Calculated properties

According to one-shot HSE06 on r2SCAN+rVV10 orbitals and geometries, a freestanding HfO<sub>2</sub> membrane with (111) faces and 6 cation layers, derived from the polar oIII polymorph (Pca2_1) (polar axis c, with 1 × (OH⁻ added on the positive face and H⁺ added on the negative face), doped with 2 La for Hf and 1 O vacancy per 45 Å² cell, dopants in the outermost cation layer at the polarization's positive face) (remark: not checked against measurements; sensitive to the arrangement of H; the k-mesh can miss a band edge) has an ionisation energy (polarization's positive face) of 6.24 eV, an ionisation energy (polarization's negative face) of 7.05 eV, an electron affinity (polarization's positive face) of 0.83 eV, an electron affinity (polarization's negative face) of 1.64 eV and a calculated band gap (counting any surface states) of 5.41 eV.
At the r2SCAN+rVV10 level, a free-standing (001) film of 6 cation layers cut from monoclinic (P21/c) ZrO2 (2×1 cell, bare, doped with 1 Ce for Zr per 54 Å² cell, dopants in the middle layers) (remark: not checked against measurements; the k-mesh can miss a band edge) shows an ionisation energy (face with the higher vacuum level) of 8.15 eV, an ionisation energy (face with the lower vacuum level) of 8.06 eV, an electron affinity (face with the higher vacuum level) of 5.99 eV, an electron affinity (face with the lower vacuum level) of 5.90 eV and a calculated band gap (counting any surface states) of 2.16 eV.
At the HSE06 on r2SCAN+rVV10 geometries level, a free-standing (001) slab of tetragonal (P42/nmc) Hf<sub>0.5</sub>Zr<sub>0.5</sub>O<sub>2</sub> with 8 cation layers (indexed on a 3.6 × 3.6 × 5.2 Å cell, Hf and Zr in alternate planes, with 2 H2O taken up on each face per 26 Å² cell) (remark: this method missed its lab check; it may have no barrier to the lower form; sensitive to the arrangement of H; only metastable; the k-mesh can miss a band edge) shows an ionisation energy (from the bulk band edge, face with the higher vacuum level) of 6.93 eV and an ionisation energy (from the bulk band edge, face with the lower vacuum level) of 6.07 eV.
At the one-shot HSE06 on r2SCAN+rVV10 orbitals and geometries level, an M-phase (P21/c) ZrO<sub>2</sub> (001) film with 6 layers of metal ions and vacuum on both sides (2×1 cell, bare, doped with 2 In for Zr and 1 O vacancy per 54 Å² cell, dopants in the outermost cation layer) (remark: not checked against measurements; the k-mesh can miss a band edge) shows an ionisation energy (face near the dopants) of 8.28 eV, an ionisation energy (far face) of 8.82 eV, an electron affinity (face near the dopants) of 3.91 eV, an electron affinity (far face) of 4.46 eV and a calculated band gap (counting any surface states) of 4.36 eV.
According to HSE06 on r2SCAN+rVV10 geometries, a free-standing (001) film of 2 cation layers cut from tetragonal (P42/nmc) ZrO2 (indexed on a 3.6 × 3.6 × 5.2 Å cell, with 2 H2O taken up on each face per 26 Å² cell) (remark: this method missed its lab check; it may have no barrier to the lower form; sensitive to the arrangement of H; only metastable; the k-mesh can miss a band edge) has an ionisation energy (from the bulk band edge, face with the higher vacuum level) of 6.85 eV and an ionisation energy (from the bulk band edge, face with the lower vacuum level) of 6.20 eV.
At the one-shot HSE06 on r2SCAN+rVV10 orbitals and geometries level, a freestanding Hf<sub>0.5</sub>Zr<sub>0.5</sub>O<sub>2</sub> membrane with (001) faces and 6 cation layers, derived from the polar oIII polymorph (Pca2_1) (polar axis c, Hf and Zr in alternate planes, 1×2 cell, with 2 × (OH⁻ added on the positive face and H⁺ added on the negative face), doped with 2 Sc for Hf and 1 O vacancy per 53 Å² cell, dopants in the outermost cation layer at the polarization's negative face) (remark: not checked against measurements; sensitive to the arrangement of H; the k-mesh can miss a band edge) shows an ionisation energy (polarization's positive face) of 7.38 eV, an ionisation energy (polarization's negative face) of 6.35 eV, an electron affinity (polarization's positive face) of 2.35 eV, an electron affinity (polarization's negative face) of 1.32 eV and a calculated band gap (counting any surface states) of 5.03 eV.
According to one-shot HSE06 on r2SCAN+rVV10 orbitals and geometries, a P-3m1 hexagonal La<sub>2</sub>O<sub>3</sub> (01-11) film, free-standing, 6 cation layers (indexed on a 3.9 × 3.9 × 6.1 Å cell, 2×1 cell, with 3 HF taken up on each face per 55 Å² cell) (remark: this method missed its lab check; sensitive to the arrangement of H; the k-mesh can miss a band edge) has an ionisation energy (from the bulk band edge, mean of both faces) of 6.46 eV.
According to r2SCAN+rVV10, an unsupported 6-cation-layer slab model of the rutile (P42/mnm) SnO<sub>2</sub> (100) surface (2×1 cell, with 1 × (O added as a peroxide) on each face per 30 Å² cell) (remark: not checked against measurements; the k-mesh can miss a band edge) has an ionisation energy (mean of both faces) of 8.02 eV, an electron affinity (mean of both faces) of 7.03 eV and a calculated band gap (counting any surface states) of 0.99 eV.